orthorhombic sodium cobalt palladium silicide (NaCoPd2Si2) in #44
functional: DFT (PBE)
formation energy per atom: -0.5 eV per atom

monoclinic Ni-Sn-Bi compound Ni3Sn2Bi2 in #8
functional: DFT (PBE)
formation energy per atom: 0.0 eV per atom

tetragonal cerium orthovanadate in #141
functional: revPBE
remark: doubtful: it includes the strain energy of another functional's geometry
formation energy per atom: -2.8 eV per atom

monoclinic SnSi2CO8 in #5
functional: MACE-MPA-0+D3(BJ) (machine-learned potential)
formation energy per atom: -2.1 eV per atom

tetragonal MgCdGe2O4 in #99
functional: rev-vdW-DF2
formation energy per atom: -1.4 eV per atom

Co6PtNi in P-6m2
functional: DFT (PBEsol)
formation energy per atom: 0.0 eV per atom

rhombohedral Hg5STe4 in #160
functional: DFT (PBE)
formation energy per atom: -0.1 eV per atom

δ′-niobium mononitride in #194
functional: DFT (r2SCAN)
formation energy per atom: -1.1 eV per atom
measured: NbN (ε, hexagonal, P63/mmc): formation enthalpy = -234 kJ/mol